Calculated properties

When a parallel bilayer of MoS2 in AbA AbA stacking (at +2% biaxial strain, sites lettered from the bottom, anions in capitals) is calculated with optB86b-vdW (remark: not checked against measurements; sensitive to the choice of valence shells), the energy difference ΔE with respect to the AbA BcB stacking order is 74.57 meV per unit cell and the interlayer spacing d (between the facing atomic planes) is 3.640 angstrom.
When a parallel bilayer of WS2 midway between AbA BcB and AbA CaC stacking (at +4% biaxial strain, sites lettered from the bottom, anions in capitals) is calculated with HSE06-D3(BJ) on r²SCAN+rVV10 geometries (remark: not checked against measurements; sensitive to the layer spacing, which this method didn't relax), the energy difference ΔE with respect to the AbA BcB stacking order is 27.49 meV per unit cell.